[optB86b-vdW on r2SCAN geometries] Ni3Si (Pm-3m), Mn migration by the interstitial mechanism (remark: not checked against measurements): migration barrier within the (100) plane = 0.66 eV, migration barrier in all three dimensions = 1.26 eV, highest saddle-point energy along the Mn diffusion path relative to bulk Mn = 4.27 eV, relative energy of the true interstitial configuration, referenced to the most stable configuration with the atom on a host site = 0.55 eV, direct interstitial hopping barrier (no intermediate substitutional configuration) = 0.92 eV
[RPBE] diffusion of the Ru self-interstitial along the coincidence interface of RuAl(110) with Ti-terminated TiN(111), 13:21 supercell match, relative rotation 11.3°, with the strain (1.7% and -1.2%) applied to TiN (remark: the same calculation in r2SCAN missed its lab check; an idealized interface): activation energy for migration along [001] = 1.07 eV, activation energy for migration along [1-10] = 1.07 eV, minimum migration barrier over directions, relative to the bulk value = 1.01 eV, migration barrier in the easiest direction minus the bulk's, plus the segregation energy = -0.75 eV
[RPBE] diffusion of the pair of substitutional Mn and a vacancy on Si sites in bulk tetragonal MoSi2 (remark: the same calculation in r2SCAN missed its lab check): activation energy for migration = 0.68 eV
[RPBE on r2SCAN geometries] Ti2AlC (No. 194), rhenium diffusion by exchange with a vacancy, Al-site substitutional–vacancy pair, vacancy also on the Al site (remark: not checked against measurements; activation energies built on it missed their lab check): migration barrier within the (001) plane = 0.75 eV, E_saddle,max (solute hops) − E_min (solute–vacancy pair) = 0.75 eV